Computed values

| formula | system | method | remark | transition-state destabilisation relative to the clean surface, both energies referenced to the gas (positive = less stable) [eV] |
|---|---|---|---|---|
| O$_2$(ads) → 2 O(ads) on the Ru(10-15) surface with a preadsorbed dmbd coverage of 1.2 nm⁻² | 1.69 nm² cell, dmbd: 2,3-dimethylbutadiene | RPBE//rev-vdW-DF2 | the clean surface's value is doubtful; the clean surface's cell may differ in width | -0.02 |
| Mo(C6H6)(CO)3* dissociation into Mo(CO)3* and C6H6* on Mo(110) with 9.1 preadsorbed CO per nm² | slab cell with a surface area of 1.75 nm² | RPBE//rev-vdW-DF2 | only an estimate, as no saddle converged; the clean surface's value is doubtful | 6.59 |
| SiCl$_4$* → SiCl$_3$* + Cl* over Si-terminated tetragonal WSi$_2$(112) in the presence of 4.8 CH$_3$ per nm² | 1.24 nm² cell | rev-vdW-DF2 | this method missed its lab check on clean surfaces' barriers; only an estimate, as no saddle converged; the clean surface's value is doubtful; it binds differently on the clean surface | 1.39 |
| SiH$_2$Cl$_2$* → SiH$_2$Cl* + Cl* on Co/Si-terminated CoSi(100) with 3.2 Me-amd per nm² | 1.56 nm² cell, Me-amd: N,N'-dimethylacetamidinate | RPBE//rev-vdW-DF2 | the layer has a lower arrangement that the search missed; it binds differently on the clean surface; the clean surface's cell may differ in width | 2.48 |
| Co(CH$_2$CHCH$_2$)(CO)$_3$(ads) → Co(CH$_2$CHCH)(CO)$_3$(ads) + H(ads) on CoSi$_2$(111) (Si termination, I precoverage 6.1 nm⁻²) | 1.49 nm² cell | optB88-vdW//rev-vdW-DF2 | the same calculation in rev-vdW-DF2 missed its lab check on clean surfaces' barriers; the barrier may be far too high, as the path may not begin at the reactant's lowest pose; the layer rearranges into a higher form than its reference, and a lower one may exist; the search may have missed a lower arrangement of the layer; it binds differently on the clean surface | 1.69 |
| Si$_2$H$_6$ decomposition (Si$_2$H$_6$* → 2 SiH$_3$*) on Si-terminated Mo$_3$Si(110) predosed with 3.7 PF$_3$ per nm² | 1.35 nm² cell | RPBE//rev-vdW-DF2 | the layer rearranges into a higher form than its reference, and a lower one may exist; the saddle is mainly another motion than the bond's breaking; the clean surface's value is doubtful | 1.28 |
| the reaction Ir(MeCp)(cod)* → Ir(cyclo[CCH2CH2CHCHCH2CH2CH])(MeCp)* + H* on Ir(111) precovered with 5.6 CO per nm² | 1.61 nm² cell, cod: 1,5-cyclooctadiene | r²SCAN+rVV10//rev-vdW-DF2 | the same calculation in rev-vdW-DF2 missed its lab check on clean surfaces' barriers; the clean surface's value is doubtful | 0.60 |
| the reaction RhCp(CO)2* + O* → Rh(cyclo[CCHCHCHCH])(CO)2* + OH* on Rh(211) precovered with 7.9 O per nm² | 1.78 nm² cell | rev-vdW-DF2 | this method missed its lab check on clean surfaces' barriers; the barrier may be too high, as the path starts above the reactants' lowest state; the layer rearranges into a higher form than its reference, and a lower one may exist; the clean surface's cell may differ in width | 3.58 |
| Si$_3$H$_8$* → SiH$_3$SiH$_2$* + SiH$_3$* on C54-TiSi$_2$(111) (Si-terminated) with 5.9 I/nm² preadsorbed | 1.36 nm² cell | RPBE//rev-vdW-DF2 | the layer has a lower arrangement that the search missed; the layer rearranges into a higher form than its reference, and a lower one may exist; it binds differently on the clean surface | 1.70 |
| the reaction AlH3(N(CH3)3)* → AlH3* + N(CH3)3* on Al/Sc-terminated Al3Sc(111) precovered with 2.5 Me-amd per nm² | 2.03 nm² cell, Me-amd: N,N'-dimethylacetamidinate | r²SCAN+rVV10//rev-vdW-DF2 | the same calculation in rev-vdW-DF2 missed its lab check on clean surfaces' barriers; the layer rearranges into a higher form than its reference, and a lower one may exist; only an estimate, as no saddle converged; the clean surface's cell may differ in width | 0.36 |
| the reaction Cu(hfac)(cod)* → Cu(cyclo[CCH2CH2CHCHCH2CH2CH])(hfac)* + H* on Al-terminated θ-CuAl2(001) precovered with 13.7 H per nm² | 1.83 nm² cell, cod: 1,5-cyclooctadiene, hfac: hexafluoroacetylacetonate | RPBE//rev-vdW-DF2 | the barrier may be too high, as the path starts above the reactants' lowest state; the surface itself rearranges; the layer rearranges into a higher form than its reference, and a lower one may exist; may include a further rebuilding of the surface; a lower path, on which other bonds change too, may exist; it binds differently on the clean surface | 1.93 |
| reaction Ni(iPr-dad)2* → Ni(iPr-dad)* + iPr-dad* on Ni/Si-terminated NiSi(111) precovered with 0.6 iPr-dad per nm² | 1.54 nm² cell, iPr-dad: 1,4-diisopropyl-1,4-diazabutadiene | r²SCAN+rVV10//rev-vdW-DF2 | the same calculation in rev-vdW-DF2 missed its lab check on clean surfaces' barriers; the layer rearranges into a higher form than its reference, and a lower one may exist; the clean surface's value is doubtful; DFT didn't follow the whole path; it binds differently on the clean surface | 0.99 |